With hybrid DFT (HSE06), we obtain for the H_C defect in 4H-SiC (space group P6_3mc, no. 186) (on the 2a site with 4 Si neighbours at a mean 1.89 Å) a highest stable defect charge state of 3 e and a minimum stable charge state of -1 e.
With hybrid DFT (HSE06), we obtain for the Ti_Mg defect in MgO (space group Fm-3m, no. 225) (remark: this method missed its lab check) a highest stable defect charge state of 2 e and a minimum stable charge state of 0.00 e.
Calculations on Ti on B's site in BN (space group F-43m) with r2SCAN with HSE06 band edges (remark: this method missed its lab check) yield a highest stable defect charge state of 1 e and a minimum stable charge state of -1 e.
Calculations on the Pt_i defect in zincblende InP with DD-RSH-CAM (remark: a lower state may be missing; a further charge may be stable; this method missed its lab check) yield a highest stable defect charge state of 1 e and a minimum stable charge state of 0.00 e.
With r2SCAN with HSE06 band edges, we obtain for the Cr_Sc defect in ordered Sc0.125Al0.875N (space group Cm, no. 8) (an ordered alloy) (remark: the carriers may be the host's own; a charge may not be stable; this method missed its lab check) a highest stable defect charge state of 3 e.
Calculations on the Si_Li defect in LiNbO3-type LiTaO3 with DD-RSH-CAM (remark: a further charge may be stable) yield a highest stable defect charge state of 3 e and a minimum stable charge state of 0.00 e.
Calculations on the Cl_i defect in diamond cubic Si (space group Fd-3m, no. 227) with r2SCAN with HSE06 band edges (remark: a lower state may be missing) yield a highest stable defect charge state of 1 e and a minimum stable charge state of 0.00 e.
Calculations on the Br_Se defect in wurtzite CdSe (space group P6_3mc, no. 186) with hybrid DFT (HSE06) (remark: this method missed its lab check) yield a highest stable defect charge state of 1 e and a minimum stable charge state of 0.00 e.
Calculations on the Sb_Si defect in Si2CN4 (space group Aea2, no. 41) with r2SCAN with HSE06 band edges (remark: a further charge may be stable; this method missed its lab check) yield a highest stable defect charge state of 1 e and a minimum stable charge state of -1 e.
With r2SCAN with HSE06 band edges, we obtain for Co on Mg's site in MgAl2O4 spinel (space group Fd-3m) (remark: a further charge may be stable; this method missed its lab check) a highest stable defect charge state of 2 e and a minimum stable charge state of -1 e.
With r2SCAN with HSE06 band edges, we obtain for a Ce-for-Ge substitution in rutile GeO₂ (remark: not checked against measurements) a highest stable defect charge state of 1 e and a minimum stable charge state of 0.00 e.
With DD-RSH-CAM, we obtain for Cr on Ba's site in tetragonal BaTiO3 (space group P4mm) (remark: the perfect host is probably unstable at 0 K; a further charge may be stable; this method missed its lab check) a highest stable defect charge state of 3 e and a minimum stable charge state of 0.00 e.
With r2SCAN with HSE06 band edges, we obtain for Ru on Ti's site in tetragonal PbTiO3 (space group P4mm) (remark: a charge may not be stable) a highest stable defect charge state of 2 e.
Calculations on the Ti_Sn defect in rutile SnO2 with DD-RSH-CAM (remark: the carriers may be the host's own; a charge may not be stable; this method missed its lab check) yield a highest stable defect charge state of 2 e.
With r2SCAN with HSE06 band edges, we obtain for interstitial Cu in FeSi-type RuSi (space group P213) (remark: a lower state may be missing; this method missed its lab check) a highest stable defect charge state of 1 e and a minimum stable charge state of 0.00 e.
Calculations on the Li_i defect in 2H-MoS2 (space group P6_3/mmc, no. 194) with r2SCAN+rVV10 with HSE06 band edges (remark: a lower state may be missing) yield a highest stable defect charge state of 1 e and a minimum stable charge state of 0.00 e.
With DD-RSH-CAM, we obtain for interstitial Cr in monoclinic ZrO2 (space group P21/c) (remark: a lower state may be missing; this method missed its lab check) a highest stable defect charge state of 4 e and a minimum stable charge state of -1 e.
Calculations on the Ta_i defect in ordered Hf0.5Zr0.5O2 (space group Cmmm, no. 65) with r2SCAN with HSE06 band edges (remark: a lower state may be missing; a further charge may be stable) yield a highest stable defect charge state of 5 e.
With hybrid DFT (HSE06), we obtain for the Cr_Al defect in ordered In0.75Al0.25As (space group P-43m, no. 215) (an ordered alloy) (remark: this method missed its lab check) a highest stable defect charge state of 1 e and a minimum stable charge state of -1 e.
Calculations on the Mn_i defect in β-Ga2O3 with hybrid DFT (HSE06) (remark: a lower state may be missing; a further charge may be stable; this method missed its lab check) yield a highest stable defect charge state of 4 e and a minimum stable charge state of 0.00 e.
With r2SCAN with HSE06 band edges, we obtain for B on Si's site in zinc-blende GeSi (space group F-43m) (remark: this method missed its lab check) a highest stable defect charge state of 0.00 e and a minimum stable charge state of -1 e.
Calculations on the Ru_i defect in 2H-MoSe2 with hybrid DFT (HSE06) (remark: a lower state may be missing; this method missed its lab check) yield a highest stable defect charge state of 2 e.
With DD-RSH-CAM, we obtain for the H_Te defect in t-Te (remark: a charge may not be stable; a further charge may be stable; this method missed its lab check) a highest stable defect charge state of 1 e and a minimum stable charge state of -1 e.
Calculations on the Mn_Al defect in zincblende AlSb with hybrid DFT (HSE06) (remark: this method missed its lab check) yield a highest stable defect charge state of 0.00 e and a minimum stable charge state of -1 e.